{"compound": "fluorinated cubic bixbyite In2O3(111) with 3.4 bridging F/nm²", "system": "recoil ejection of F from the surface, 1.78 nm² slab at 0 K, F launched along the outward normal from 0.32 Å below the top atom, 3 bonds to substrate In", "method": "r²SCAN molecular dynamics", "remark": "not checked against measurements; from the kinematics of one elastic head-on hit from behind, so not a sputtering threshold", "minimum He projectile energy E_min for the threshold recoil [eV]": 10.4, "minimum Ne projectile energy E_min for the threshold recoil [eV]": 5.96, "minimum Ar projectile energy E_min for the threshold recoil [eV]": 6.81, "minimum Kr projectile energy E_min for the threshold recoil [eV]": 9.87, "minimum Xe projectile energy E_min for the threshold recoil [eV]": 13.5, "lowest primary electron energy able to impart the threshold recoil [keV]": 49.2}